Simulation summary

## InGaZnO4 (amorphous, quench rate = 270 K/ps), In atom (neighbours O at 2.13, 2.18, 2.19, 2.21 and 2.22 Å; nearest metal Zn at 3.12 Å; 2.1 Å from the defect) at an O vacancy (charge +1; the missing O was bonded to 1 In, 1 Ga and 2 Zn; nearest metals Ga at 1.8 Å, In at 2.1 Å, Zn at 2.3 Å, Zn at 2.5 Å and In at 3.6 Å)
DFT (r2SCAN) results
remark: a learned potential made the glass; this form is never the stable one in HSE06
spin-up minus spin-down s-electron count in the atomic PAW sphere: 0.023 electrons
spin-up minus spin-down p occupancy of the atom's PAW sphere: 0.024 electrons
d component of the site-projected spin magnetisation (PAW sphere): 0.010 electrons

## a-InGaO (In:Ga = 1:2), In atom (neighbours O at 2.12, 2.16, 2.16, 2.17, 2.24 and 2.29 Å; nearest metal Ga at 3.16 Å; 5.08 Å from the defect) at an O vacancy (charge +1; the missing O was bonded to 2 In and 2 Ga; nearest metals Ga at 1.7 Å, In at 2.0 Å, In at 2.4 Å, Ga at 2.5 Å and Ga at 3.4 Å)
DFT (r2SCAN) results
remark: a learned potential made the glass; this form is never the stable one in HSE06
spin-up minus spin-down s-electron count in the atomic PAW sphere: 0.003 electrons
spin-up minus spin-down p occupancy of the atom's PAW sphere: 0.001 electrons
d component of the site-projected spin magnetisation (PAW sphere): 0.001 electrons

## a-InZnO (In:Zn = 1:5), O atom (neighbours In at 2.12 Å (which has 4 O), In at 2.13 Å (6 O), In at 2.15 Å (5 O); 2.91 Å from the defect) at an O vacancy (charge +1; the missing O was bonded to 1 In and 3 Zn; nearest metals Zn at 2.0 Å, In at 2.0 Å, Zn at 2.3 Å, Zn at 2.4 Å and Zn at 3.6 Å)
HSE06 on r²SCAN geometries results
remark: a learned potential made the glass; this form is never the stable one in HSE06
spin-up minus spin-down s-electron count in the atomic PAW sphere: 0.005 electrons
spin-up minus spin-down p occupancy of the atom's PAW sphere: 0.070 electrons

## a-GaZnO (Ga:Zn = 5:1), Ga atom (neighbours O at 1.87, 1.88, 1.89 and 1.89 Å; nearest metal Ga at 2.92 Å; 1.98 Å from the defect) at an O vacancy (charge +1; the missing O was bonded to 2 Ga and 1 Zn; nearest metals Ga at 1.9 Å, Ga at 2.0 Å, Zn at 2.5 Å, Ga at 3.0 Å and Ga at 3.2 Å)
HSE06 on r²SCAN geometries results
remark: a learned potential made the glass; this form is never the stable one in HSE06
spin-up minus spin-down s-electron count in the atomic PAW sphere: 0.020 electrons
spin-up minus spin-down p occupancy of the atom's PAW sphere: 0.026 electrons
d component of the site-projected spin magnetisation (PAW sphere): 0.011 electrons

## amorphous In-Ga-Zn oxide (In:Ga:Zn = 1:1:2), Zn atom (neighbours O at 1.91, 1.93 and 1.98 Å; H at 1.80 Å; nearest metal Zn at 2.67 Å; 1.8 Å from the defect) at interstitial H (charge 0; as H on metal; nearest metals Zn at 1.8 Å, Zn at 1.8 Å, Ga at 2.5 Å, Zn at 2.9 Å and Zn at 3.0 Å)
DFT (r2SCAN) results
remark: a learned potential made the glass; the structure isn't a minimum in HSE06; this form is never the stable one in HSE06
spin-up minus spin-down s-electron count in the atomic PAW sphere: -0.009 electrons
spin-up minus spin-down p occupancy of the atom's PAW sphere: 0.016 electrons
d component of the site-projected spin magnetisation (PAW sphere): 0.052 electrons

## a-Ga2O3, Ga atom (neighbours O at 1.84, 1.86 and 1.91 Å; nearest metal Ga at 3.00 Å; 1.6 Å from the defect) with the most spin in its sphere at an O vacancy (charge +1; the missing O was bonded to 3 Ga; nearest metals Ga at 1.6 Å, Ga at 1.9 Å, Ga at 2.3 Å, Ga at 3.0 Å and Ga at 3.7 Å)
HSE06 on r²SCAN geometries results
remark: a learned potential made the glass; this form is never the stable one in HSE06
spin-up minus spin-down s-electron count in the atomic PAW sphere: 0.109 electrons
spin-up minus spin-down p occupancy of the atom's PAW sphere: 0.123 electrons
d component of the site-projected spin magnetisation (PAW sphere): 0.010 electrons

## a-InZnO (In:Zn = 1:3), O atom (neighbours Zn at 1.94 Å (which has 3 O), Zn at 2.06 Å (4 O), In at 2.11 Å (5 O), In at 2.22 Å (5 O); 2.9 Å from the defect) at an O vacancy (charge +1; the missing O was bonded to 1 In and 3 Zn; nearest metals Zn at 1.9 Å, Zn at 2.0 Å, Zn at 2.4 Å, In at 2.6 Å and Zn at 3.1 Å)
HSE06 on r²SCAN geometries results
remark: a learned potential made the glass; it may ionize in a larger cell; this form is never the stable one in HSE06
spin-up minus spin-down s-electron count in the atomic PAW sphere: 0.006 electrons
spin-up minus spin-down p occupancy of the atom's PAW sphere: 0.027 electrons

## a-InZnO (In:Zn = 1:2), H atom (neighbours Zn at 1.66 Å (which has 3 O), In at 2.18 Å (5 O); nearest O at 2.35 and 2.47 Å) with the most spin in its sphere at interstitial H (charge 0; as H on metal; nearest metals Zn at 1.7 Å, In at 2.2 Å, Zn at 2.3 Å, Zn at 2.7 Å and In at 3.2 Å)
LAK on r²SCAN geometries results
remark: a learned potential made the glass; the structure isn't a minimum in HSE06; this form is never the stable one in HSE06
spin-up minus spin-down s-electron count in the atomic PAW sphere: 0.193 electrons